With GGA-PBEsol, we obtain for CrNi2Ga intermetallic [Pm-3m, No. 221] (remark: not the ground state) a calculated bandgap energy of 0.00 eV.
With LDA, we obtain for TaNb5Ir2 intermetallic [P-4m2, No. 115] a calculated bandgap energy of 0.00 eV.
With GGA-PBEsol, we obtain for SnHg2ZnTe4 [P-4m2] a calculated bandgap energy of 0.00 eV.
With GGA-PBEsol, we obtain for LiNi2 intermetallic [Imma, No. 74] a calculated bandgap energy of 0.00 eV.